Simulation summary

- Al3 N4 Y1 (space group Cm), Mn_{Al}, ordered alloy, Wyckoff position 2a, neighbors: 4 N, mean distance 1.95 Å, optimal growth conditions for incorporation on this site, element-referenced chemical potentials Mn: -0.43 eV, Al: -2.23 eV: r2SCAN with HSE06 band edges (remark: the host itself is unstable; the chemical potentials are unsure; not checked against measurements) defect formation energy at mid-gap 0.52 eV
- GaAl₃P₄ (space group P4̄3m), Bi atom occupying an Al lattice site, an ordered alloy, with the pure elements as reservoirs: rev-vdW-DF2 with HSE06 band edges (remark: not checked against measurements) defect formation energy at mid-gap 3.19 eV, favoured charge state with the Fermi energy at the middle of the band gap 1 e
- rhombohedral barium titanate, S_{O}, chemical potentials referenced to the elemental phases: DFT-HSE06 (remark: not checked against measurements) defect formation energy at mid-gap 4.01 eV, favoured charge state with the Fermi energy at the middle of the band gap 0.00 e, defect formation energy ΔH_D,q (q = +4, E_F = E_V) -2.17 eV, defect formation energy ΔH_D,q (q = +2, E_F = E_V) 0.81 eV, defect formation energy ΔH_D,q (q = 0, E_F = E_V) 4.01 eV
- wurtzite indium nitride, Kᵢ, chemical potentials referenced to the elemental phases: rev-vdW-DF2 with HSE06 band edges (remark: an unsure finite-size correction; a lower state may be missing; not checked against measurements) defect formation energy at mid-gap 2.64 eV, favoured charge state with the Fermi energy at the middle of the band gap 1 e